Simulation summary

## ZnO (hexagonal, P63mc) with 2.78% Bi occupancy on the Zn site (1.2×10²¹ cm⁻³), periodic array of neutral dopants, at the undoped r2SCAN lattice
r2SCAN meta-GGA results
remark: not checked against measurements
mean linear lattice strain if the cell were freed: 0.640 %
lattice strain along c if the cell were freed: 0.796 %
lattice strain perpendicular to c if the cell were freed: 0.561 %
linear lattice strain per dopant density: 5.44 Å³
calculated change in the band gap from the dopants' lattice strain alone: -0.031 eV

## InAlP$_2$ (space group P-4m2) with 12.5% of the In atoms replaced by Zn (1.4×10²¹ cm⁻³), ordered alloy, periodic array of neutral dopants, at the undoped r2SCAN lattice
r2SCAN meta-GGA results
remark: not checked against measurements
mean linear lattice strain if the cell were freed: -0.501 %
lattice strain along c if the cell were freed: -0.134 %
lattice strain perpendicular to c if the cell were freed: -0.685 %
linear lattice strain per dopant density: -3.68 Å³
calculated change in the band gap from the dopants' lattice strain alone: -0.045 eV

## anatase TiO$_2$ (I41/amd) with Hf at 1.56% of the Ti positions and a dopant density of 4.6 × 10²⁰ /cm³, periodic array of neutral dopants, at the undoped r2SCAN lattice
r2SCAN meta-GGA results
remark: not checked against measurements
mean linear lattice strain if the cell were freed: 0.109 %
lattice strain along c if the cell were freed: 0.178 %
lattice strain perpendicular to c if the cell were freed: 0.075 %
linear lattice strain per dopant density: 2.39 Å³
calculated change in the band gap from the dopants' lattice strain alone: 0.000 eV

## MgZnO$_2$ (Pmc21) with 6.25% of the Mg sites occupied by Sn (1.3×10²¹ cm⁻³), ordered alloy, periodic array of neutral dopants, at the undoped r2SCAN lattice
r2SCAN meta-GGA results
remark: not checked against measurements
mean linear lattice strain if the cell were freed: 0.455 %
lattice strain along a if the cell were freed: 0.236 %
lattice strain along b if the cell were freed: 0.199 %
lattice strain along c if the cell were freed: 0.930 %
linear lattice strain per dopant density: 3.44 Å³
calculated change in the band gap from the dopants' lattice strain alone: -0.052 eV

## Si (Fd-3m) substitutionally doped with 1.5×10²¹ cm⁻³ Mg (3.12 at.%), periodic array of neutral dopants, at the undoped r2SCAN lattice
r2SCAN meta-GGA results
mean linear lattice strain if the cell were freed: 0.556 %
linear lattice strain per dopant density: 3.59 Å³

## BP (F-43m) with Mg on 6.25% of the B sites (2.7×10²¹ cm⁻³), periodic array of neutral dopants, at the undoped r2SCAN lattice
r2SCAN meta-GGA results
remark: not checked against measurements
mean linear lattice strain if the cell were freed: 1.638 %
linear lattice strain per dopant density: 6.11 Å³
calculated change in the band gap from the dopants' lattice strain alone: 0.068 eV

## N-doped Si$_3$Ge (P-4m2, 1.56% of Ge sites substituted, 1.9×10²⁰ cm⁻³), ordered alloy, periodic array of neutral dopants, at the undoped r2SCAN lattice, site symmetry m
r2SCAN meta-GGA results
remark: not checked against measurements; another form is close in energy, and other methods may prefer it
mean linear lattice strain if the cell were freed: -0.133 %
lattice strain along c if the cell were freed: -0.122 %
lattice strain perpendicular to c if the cell were freed: -0.138 %
linear lattice strain per dopant density: -7.04 Å³
calculated change in the band gap from the dopants' lattice strain alone: -0.010 eV

## InGaZnO$_4$ (space group R3m) doped with 1.4×10²¹ cm⁻³ Sb on 11.1% of the Zn sites, crystal with Ga and Zn in separate layers, periodic array of neutral dopants, at the undoped r2SCAN lattice, site symmetry m
r2SCAN meta-GGA results
remark: not checked against measurements; another form is close in energy, and other methods may prefer it
mean linear lattice strain if the cell were freed: 0.624 %
lattice strain along c if the cell were freed: 1.057 %
lattice strain perpendicular to c if the cell were freed: 0.408 %
linear lattice strain per dopant density: 4.58 Å³
calculated change in the band gap from the dopants' lattice strain alone: -0.083 eV